DD-r²SCAN run on alpha-quartz SiO₂ (space group P3₂21), vacancy on the O sublattice adjacent to Si-site C, M_tot = 0 μ_B at q = +2, M_tot = 1 μ_B at q = +1, metastable state at q = +1 (remark: one charge is never the lowest (negative U); an unsure charge correction) finished: ΔQ in the one-dimensional configuration coordinate diagram (+2/+1) = 2.52 amu^½ Å, largest single-atom relaxation between charge states +2 and +1 = 0.38 Å
DFT-r2SCAN run on zinc-blende GaAs (space group F-43m), Nb on Ga's site, net spin 1 μB at charge +1 and 2 μB at charge 0 finished: ΔQ in the one-dimensional configuration coordinate diagram (+1/0) = 1.25 amu^½ Å, largest single-atom relaxation between charge states +1 and 0 = 0.04 Å
DFT-HSE06 run on 4H-SiC, F interstitial adjacent to Si-site Al, Si(h) site, total magnetization 1 μ_B (q = -1) and 0 μ_B (q = -2) (remark: one charge is never the lowest (negative U); the pair isn't bound at some charges) finished: ΔQ in the one-dimensional configuration coordinate diagram (-1/-2) = 1.87 amu^½ Å, largest single-atom relaxation between charge states -1 and -2 = 0.25 Å
DFT-HSE06 run on β-Si₃N₄, Si-site P adjacent to Si-site Ge, M_tot = 1 μ_B at q = 0, M_tot = 0 μ_B at q = -1, metastable state at q = -1 (remark: one charge is never the lowest (negative U)) finished: ΔQ in the one-dimensional configuration coordinate diagram (0/-1) = 3.05 amu^½ Å, largest single-atom relaxation between charge states 0 and -1 = 0.52 Å
HISS run on α-Al₂O₃, Al-site Mo, total magnetic moment 2 μB for q = +1 and 3 μB for q = 0 finished: ΔQ in the one-dimensional configuration coordinate diagram (+1/0) = 0.92 amu^½ Å, largest single-atom relaxation between charge states +1 and 0 = 0.08 Å
DFT-r2SCAN run on InGaZnO₄ (space group P2/m), F interstitial adjacent to a F interstitial, ordered cation arrangement, net magnetization 0 μB (q = 0), 1 μB (q = -1), local-minimum rather than ground-state structure for q = 0 (remark: it has rearranged away from the named sites; one charge is never the lowest (negative U)) finished: ΔQ in the one-dimensional configuration coordinate diagram (0/-1) = 10.99 amu^½ Å, largest single-atom relaxation between charge states 0 and -1 = 1.69 Å
HISS run on monoclinic Ga₂O₃, vacancy on the Ga sublattice adjacent to O-site F, CN(Ga site) = 4 O at 1.84 Å on average, CN(O site) = 3 Ga at 1.91 Å on average, total moment 3 μ_B in the +1 charge state and 2 μ_B in the 0 charge state, using the metastable structure of the +1 charge state finished: ΔQ in the one-dimensional configuration coordinate diagram (+1/0) = 4.09 amu^½ Å, largest single-atom relaxation between charge states +1 and 0 = 0.29 Å
DD-r²SCAN run on diamond cubic Si, O interstitial adjacent to substitutional Pt, total magnetic moment 1 μB for q = +1 and 0 μB for q = 0 finished: ΔQ in the one-dimensional configuration coordinate diagram (+1/0) = 1.63 amu^½ Å, largest single-atom relaxation between charge states +1 and 0 = 0.09 Å
DD-r²SCAN run on BN (space group F-43m), N-on-B antisite defect, M_tot = 1 μ_B at q = -1, M_tot = 0 μ_B at q = -2, metastable state at q = -1 finished: ΔQ in the one-dimensional configuration coordinate diagram (-1/-2) = 0.96 amu^½ Å, largest single-atom relaxation between charge states -1 and -2 = 0.16 Å
DD-r²SCAN run on monoclinic ZrO₂ (space group P2₁/c), Zr-site Tc, total magnetic moment 1 μB for q = -2 and 2 μB for q = -3 (remark: the spin is unsure; one charge is never the lowest (negative U)) finished: ΔQ in the one-dimensional configuration coordinate diagram (-2/-3) = 9.42 amu^½ Å, largest single-atom relaxation between charge states -2 and -3 = 0.89 Å
HSE06+D3(BJ) run on an O vacancy near the interface of amorphous SiO2 on monolayer MoS2, 2.7 Å into the amorphous SiO2 from interface 1, at a site bonded to 2 Si (remark: one site in one model; a metastable level; not converged with the cell's size; this method missed its lab check; includes rebonding) finished: ΔQ = (Σ m_i ΔR_i²)^½ between charge states +2 and +1 = 5.6 amu^½ Å
DFT-HSE06 run on ferroelectric orthorhombic HfO₂, Hf-site Mg, M_tot = 1 μ_B at q = +1, M_tot = 0 μ_B at q = 0, metastable state at q = 0 (remark: the same atoms are lower as another defect) finished: ΔQ in the one-dimensional configuration coordinate diagram (+1/0) = 3.05 amu^½ Å, largest single-atom relaxation between charge states +1 and 0 = 0.16 Å
DD-r²SCAN run on sinoite (Si₂N₂O), Si-site Sb, M_tot = 1 μ_B at q = -2, M_tot = 0 μ_B at q = -3, metastable state at q = -2 (remark: one charge is never the lowest (negative U); the same atoms are lower as another defect) finished: ΔQ in the one-dimensional configuration coordinate diagram (-2/-3) = 3.18 amu^½ Å, largest single-atom relaxation between charge states -2 and -3 = 0.49 Å
DD-r²SCAN run on ceria (CeO₂) (space group Fm-3m), Ce-site Sc, total magnetic moment 2 μB for q = +1 and 1 μB for q = 0 (remark: the same atoms are lower as another defect) finished: ΔQ in the one-dimensional configuration coordinate diagram (+1/0) = 3.06 amu^½ Å, largest single-atom relaxation between charge states +1 and 0 = 0.31 Å
DFT-HSE06 run on HfSiO4 (space group I41/amd), Mn on Hf's site, net spin 4 μB at charge -1 and 5 μB at charge -2 finished: ΔQ in the one-dimensional configuration coordinate diagram (-1/-2) = 2.89 amu^½ Å, largest single-atom relaxation between charge states -1 and -2 = 0.19 Å
HISS run on hexagonal La₂O₃, La-site Bi, total magnetic moment 1 μB for q = -1 and 0 μB for q = -2 (remark: one charge is never the lowest (negative U); the same atoms are lower as another defect) finished: ΔQ in the one-dimensional configuration coordinate diagram (-1/-2) = 4.58 amu^½ Å, largest single-atom relaxation between charge states -1 and -2 = 0.31 Å
HISS run on zincblende Si₀.₅Ge₀.₅, H interstitial adjacent to Si-site C, atomically ordered alloy, net magnetization 0 μB/cell (q = +1), 1 μB/cell (q = 0) (remark: the same atoms are lower as another defect) finished: ΔQ in the one-dimensional configuration coordinate diagram (+1/0) = 1.65 amu^½ Å, largest single-atom relaxation between charge states +1 and 0 = 0.14 Å
HISS run on wurtzite GaN (space group P63mc), Ca on Ga's site next to a vacancy of Ga, net spin 1 μB at charge -1 and 2 μB at charge -2, in a metastable form at charge -1 (remark: may be a broken-symmetry spin state; one charge is never the lowest (negative U); the pair isn't bound at some charges) finished: ΔQ in the one-dimensional configuration coordinate diagram (-1/-2) = 1.86 amu^½ Å, largest single-atom relaxation between charge states -1 and -2 = 0.13 Å
DFT-HSE06 run on O interstitial close to the Si(111)/SiO₂ interface, d = 0.5 Å into Si from interface 2, 2-fold Si coordination for q = 0, 2-fold for q = -2 (remark: one site in one model; one charge is only metastable; its depth differs with its charge; this method missed its lab check; includes rebonding) finished: ΔQ = (Σ m_i ΔR_i²)^½ between charge states 0 and -2 = 8.5 amu^½ Å
DFT-HSE06 run on Al at the Si site near the SiO₂-on-Al₀.₂₅Ga₀.₇₅N polar-face interfaces, interface 2, Al₀.₂₅Ga₀.₇₅N (000-1) (N face)/amorphous SiO₂, d = 5.7 Å into the SiO₂, site bonded to 4 O atoms (remark: one site in one model; includes a wider rearrangement of the stack; involves a charge at which the stack's own anions bond to each other; not converged with the cell's size; this method missed its lab check; includes rebonding) finished: ΔQ = (Σ m_i ΔR_i²)^½ between charge states +2 and 0 = 19.0 amu^½ Å
DFT-HSE06 run on a Ga vacancy near the interface of Al2O3 on As-terminated In0.5Ga0.5As(001), 5.4 Å into the In0.5Ga0.5As from interface 2, the lower As-terminated (001) face of In0.5Ga0.5As against Al2O3, at a site bonded to 4 As (remark: one site in one model; the defect moves or rebonds away from this site; includes a wider rearrangement of the stack; not converged with the cell's size; this method missed its lab check; includes rebonding) finished: ΔQ = (Σ m_i ΔR_i²)^½ between charge states +1 and -1 = 44.3 amu^½ Å
DD-r²SCAN run on wurtzite AlN (space group P63mc), Na on Al's site, net spin 2 μB at charge +2 and 3 μB at charge +1 (remark: the spin is unsure; may be a broken-symmetry spin state) finished: ΔQ in the one-dimensional configuration coordinate diagram (+2/+1) = 1.12 amu^½ Å, largest single-atom relaxation between charge states +2 and +1 = 0.12 Å
DFT-HSE06 run on interstitially incorporated O close to where the SiO₂ film meets the 4H-SiC(11-20) substrate, depth of 0.0 Å in amorphous SiO₂ from interface 1, 3 Si neighbor(s) in charge state +2, 2 Si neighbor(s) in charge state -2 (remark: one site in one model; includes a wider rearrangement of the stack; the defect moves or rebonds away from this site; its depth differs with its charge; this method missed its lab check; includes rebonding) finished: ΔQ = (Σ m_i ΔR_i²)^½ between charge states +2 and 0 = 13.4 amu^½ Å
DFT-r2SCAN run on B4 ZnO, Zn-site Pt, total magnetic moment 2 μB for q = +2 and 1 μB for q = +1 (remark: the spin is unsure) finished: ΔQ in the one-dimensional configuration coordinate diagram (+2/+1) = 6.76 amu^½ Å, largest single-atom relaxation between charge states +2 and +1 = 0.34 Å
DD-r²SCAN run on bixbyite In2O3 (space group Ia-3), C on O's site next to interstitial H, net spin 1 μB at charge 0 and 0 μB at charge -1 (remark: one charge is never the lowest (negative U)) finished: ΔQ in the one-dimensional configuration coordinate diagram (0/-1) = 3.12 amu^½ Å, largest single-atom relaxation between charge states 0 and -1 = 0.51 Å
DFT-HSE06 run on rutile SnO₂ (space group P4₂/mnm), Sn-site Al, total magnetic moment 2 μB for q = +1 and 1 μB for q = 0 finished: ΔQ in the one-dimensional configuration coordinate diagram (+1/0) = 3.10 amu^½ Å, largest single-atom relaxation between charge states +1 and 0 = 0.18 Å
HISS run on zinc-blende ZnS (space group F-43m), interstitial H, net spin 0 μB at charge +1 and 1 μB at charge 0 (remark: one charge is never the lowest (negative U)) finished: ΔQ in the one-dimensional configuration coordinate diagram (+1/0) = 7.61 amu^½ Å, largest single-atom relaxation between charge states +1 and 0 = 2.28 Å
DD-r²SCAN run on cubic GaP, Ga-site Pd, total magnetic moment 2 μB for q = -1 and 1 μB for q = -2 (remark: the spin is unsure) finished: ΔQ in the one-dimensional configuration coordinate diagram (-1/-2) = 2.25 amu^½ Å, largest single-atom relaxation between charge states -1 and -2 = 0.10 Å
DFT-HSE06 run on near-interface H interstitial at HfO₂ on GaN(0001), interface 1: amorphous HfO₂ on the (0001) Ga-terminated face of GaN, site 1.0 Å into the HfO₂, bonded to 1 O at q = +1, to 2 Hf at q = -1 (remark: one site in one model; a metastable level; the H stays a proton, with its electrons on the stack's own atoms; not converged with the cell's size; this method missed its lab check; includes rebonding) finished: ΔQ = (Σ m_i ΔR_i²)^½ between charge states 0 and -1 = 24.7 amu^½ Å
DD-r²SCAN run on cubic Y₂O₃, Y-site Si, Y site surrounded by 6 O atoms averaging 2.28 Å away, m_tot(q = +1) = 0 μB, m_tot(q = 0) = 1 μB (remark: one charge is never the lowest (negative U)) finished: ΔQ in the one-dimensional configuration coordinate diagram (+1/0) = 2.62 amu^½ Å, largest single-atom relaxation between charge states +1 and 0 = 0.15 Å
HISS run on zinc-blende CdTe (space group F-43m), Mo on Cd's site, net spin 3 μB at charge +1 and 4 μB at charge 0 finished: ΔQ in the one-dimensional configuration coordinate diagram (+1/0) = 5.78 amu^½ Å, largest single-atom relaxation between charge states +1 and 0 = 0.23 Å
DD-r²SCAN run on ordered Hf₀.₅Zr₀.₅O₂ (space group Pc), vacancy on the O sublattice adjacent to Hf-site Mg, O site, 2 Hf + 1 Zr neighbours at a mean 2.11 Å, net moment 0 μB at charge +2 and 1 μB at charge +1 (remark: one charge is never the lowest (negative U)) finished: ΔQ in the one-dimensional configuration coordinate diagram (+2/+1) = 6.27 amu^½ Å, largest single-atom relaxation between charge states +2 and +1 = 0.82 Å